DFT results

According to PBEsol on HSE06 geometries, Tc_Zr in baddeleyite (ZrO2) (charge 0, spin 3/2, about C1 symmetry, nucleus: Zr with 7 O at 2.06 to 2.29 Å, 3.36 Å from the atom with the most spin) (remark: hardly checked against measurements for such a metal; the isotropic part is numerically unsure by about 3 MHz; the isotropic part lacks core polarization) has an isotropic ⁹¹Zr HFCC of -5.16 MHz.
According to DFT-HSE06, Ga on Hf's site next to a vacancy of O in HfZrO4 in Pc (polar orthorhombic phase, Hf and Zr in alternate (001) planes, charge -2, spin 1/2, on the O site with 2 Hf and 1 Zr at a mean 2.11 Å, about C1 symmetry, nucleus: Zr with 7 O at 2.05 to 2.30 Å, with the most spin) (remark: hardly checked against measurements for such a metal; much of the isotropic part may be the PAW potential's error; the isotropic part is numerically unsure by about 3 MHz; the orbital term is left out, and may be large; the isotropic part lacks core polarization) has an isotropic ⁹¹Zr HFCC of 32.3 MHz.
At the PBEsol on HSE06 geometries level, the Zr_Al-Si_Al complex in wurtzite AlN in P63mc, hexagonal (charge 0, spin 1, about C1 symmetry, nucleus: Zr with 5 N at 2.12 to 2.67 Å, part of the defect and with the most spin) (remark: hardly checked against measurements for such a metal; much of the isotropic part may be the PAW potential's error; the isotropic part is numerically unsure by about 3 MHz; the orbital term is left out, and may be large; the isotropic part lacks core polarization) shows an isotropic ⁹¹Zr HFCC of 47.5 MHz.